Computed values

| Crystal | Space group | Case | Functional | Result |
|---|---|---|---|---|
| Bi₂InS₄Tl | R3̄m | (1,1) superlattice | PET-OMat-S (machine-learned potential) | Hill shear modulus 18.73 GPa; Young's modulus (Voigt–Reuss–Hill average) 49.14 GPa; stiffness matrix element C11 73.40 GPa; stiffness matrix element C12 25.95 GPa; stiffness matrix element C13 34.63 GPa; stiffness matrix element C33 55.42 GPa |
| ordered CdSi₀.₅Ge₀.₅PBi | C2 | - | LDA | Hill shear modulus 23.85 GPa; Young's modulus (Voigt–Reuss–Hill average) 62.72 GPa; highest Γ-point phonon frequency of the simulation cell 415.2 cm-1; ΔE_mix vs. I212121 CdGePBi and I212121 CdSiPBi -0.901 meV per atom; Poisson's ratio ν_H in the Hill approximation 0.315; longitudinal sound velocity v_l (polycrystalline) 3.712 km/s |
| HfP₂Sc | P4/mmm | - | SevenNet-0 (machine-learned potential) | Hill shear modulus 53.88 GPa; Young's modulus (Voigt–Reuss–Hill average) 141.4 GPa; stiffness matrix element C11 195.9 GPa; stiffness matrix element C12 134.6 GPa; stiffness matrix element C13 50.02 GPa; stiffness matrix element C33 268.0 GPa |
| As₄Ga₄HgSe | R3m | - | PBEsol | Hill shear modulus 35.02 GPa; Young's modulus (Voigt–Reuss–Hill average) 89.02 GPa; stiffness matrix element C11 114.7 GPa; stiffness matrix element C12 38.32 GPa; stiffness matrix element C13 35.49 GPa; stiffness matrix element C33 136.0 GPa |